According to CHGNet 0.3.0+D3(BJ) (machine-learned potential), the (0 1 0) facet of NbTaO5 [P21/m] (5.7 Å thick layer) has a surface energy σ of 0.66 J/m².

At the PBEsol level, the (010) surface of InAlN2 [Pmc21] (11.5 Å film) shows a nearest-neighbor distance averaged over all atoms of 1.942 Å, an extent of the slab's atomic coordinates along the surface normal of 9.361 Å and a min. internuclear distance of 1.884 Å.